{"formula": "MgTi2O2", "sg": "R-3m", "xc": "r²SCAN", "mass per unit volume [g/cc]": 4.59, "signed distance to the hull of all other phases (positive above) [meV atom⁻¹]": 49, "cohesive energy (E_coh) [eV per atom]": 5.68, "N(E_F) [per eV per atom]": 0.30}
{"formula": "Sr2OI2", "sg": "#72", "xc": "r²SCAN+rVV10", "mass per unit volume [g/cc]": 4.73, "signed distance to the hull of all other phases (positive above) [meV atom⁻¹]": -9, "cohesive energy (E_coh) [eV per atom]": 4.35}
{"formula": "K3ScSi2O7", "sg": "#194", "xc": "r²SCAN", "mass per unit volume [g/cc]": 2.93, "signed distance to the hull of all other phases (positive above) [meV atom⁻¹]": -44, "cohesive energy (E_coh) [eV per atom]": 5.67}
{"formula": "PbZr(BO3)2", "sg": "R-3", "xc": "r²SCAN", "mass per unit volume [g/cc]": 5.57, "signed distance to the hull of all other phases (positive above) [meV atom⁻¹]": 6, "cohesive energy (E_coh) [eV per atom]": 6.50}
{"formula": "SiB6 (silicon hexaboride)", "sg": "#166", "xc": "r²SCAN", "mass per unit volume [g/cc]": 2.38, "signed distance to the hull of all other phases (positive above) [meV atom⁻¹]": 72, "cohesive energy (E_coh) [eV per atom]": 5.93, "N(E_F) [per eV per atom]": 0.22, "observed": "SiB6 (orthorhombic, Pnnm): density 2.39 g/cm³ (300 K, X-ray)"}
{"formula": "MoCoP", "sg": "P4/nmm", "xc": "r²SCAN", "mass per unit volume [g/cc]": 8.47, "signed distance to the hull of all other phases (positive above) [meV atom⁻¹]": 83, "cohesive energy (E_coh) [eV per atom]": 5.06, "N(E_F) [per eV per atom]": 0.53}
{"formula": "TiGeO4", "sg": "#30", "xc": "r²SCAN", "mass per unit volume [g/cc]": 5.28, "cohesive energy (E_coh) [eV per atom]": 5.86}
{"formula": "CdAlS2", "sg": "#12", "xc": "r²SCAN+D4", "mass per unit volume [g/cc]": 3.45}